[r²SCAN] orthorhombic LaNiAl4 (Pmma, No. 51): interband ε_2 averaged over 800–2500 nm = 37
[r²SCAN] cubic La12Si6Bi (Im-3, No. 204): inverse volume compressibility = 40.2 GPa
[r²SCAN] Ba2Pt3CuGa4 (P-4m2): plasma frequency = 4.19 eV, rms band velocity at the Fermi level = 5.34 ×10⁵ m/s, ρ·λ = 15.5 ×10⁻¹⁶ Ω m², smallest principal plasma frequency = 2.77 eV, largest intraband plasma frequency = 4.74 eV, ρλ product along the best axis = 12.0 ×10⁻¹⁶ Ω m²
[r²SCAN] tetragonal CaSc3Pd4 (P4/mmm, No. 123): imaginary dielectric function ε_2 (interband only) at 0.5 eV = 47, imaginary dielectric function ε_2 (interband only) at 0.75 eV = 39, imaginary dielectric function ε_2 (interband only) at 1 eV = 28, imaginary dielectric function ε_2 (interband only) at 1.25 eV = 16, imaginary dielectric function ε_2 (interband only) at 1.5 eV = 9.1, imaginary dielectric function ε_2 (interband only) at 2 eV = 5.6
[r²SCAN] monoclinic YNiAu (C2/m, No. 12): (ρλ)_max (worst transport axis) = 25.1 ×10⁻¹⁶ Ω m²
[r²SCAN] tetragonal HfTi2PtN (P4/mmm, No. 123): absorption cross section per particle volume (C_abs/V) for a small sphere immersed in water, 400 to 700 nm = 15 μm²/μm³, absorption cross section per particle volume (C_abs/V) for a small sphere immersed in water, 700 to 1350 nm = 4.8 μm²/μm³
[r²SCAN] tetragonal Ni2ZnAl (P4/mmm, No. 123): mean atomic volume = 12 Å3/atom
[r²SCAN] monoclinic Li2BiPuS4 (P2/m, No. 10): mean atomic volume = 22 Å3/atom